{"formula": "β-Ga2O3 (C2/m) with Nb on 2.5% of the Ga sites (9.5×10²⁰ cm⁻³)", "case": "periodic array of neutral dopants, site beside 6 O, at the undoped r2SCAN lattice, site symmetry m, no spin-orbit coupling", "xc": "TASK on r2SCAN geometries", "remark": "not checked against measurements; its carriers are neither clearly free nor bound", "mean energy of the lowest majority-spin Nb d level in the conduction band (above the valence band edge) [eV]": 4.68, "bottom of the lowest majority-spin Nb d level in the conduction band (above the valence band edge) [eV]": 4.63, "top of the lowest majority-spin Nb d level in the conduction band (above the valence band edge) [eV]": 4.72, "electron occupancy of the lowest spin-up (majority) Nb d level in the conduction band [%]": 64, "share on Nb of the lowest majority-spin Nb d level in the conduction band [%]": 72}